DFT results

HSE06 on r2SCAN+rVV10 geometries gives perovskite CaTiO3 with 1 Sr for Ca and 1 Zr for Ti in 8 formula units (one quasi-random cell, stress-free) (remark: not checked against measurements; the perovskite cell's tilts and polarity may come from its cation order) a ΔE vs. 0.875 CaTiO3 (perovskite) + 0.125 SrZrO3 (perovskite) of 59.0 meV per formula unit.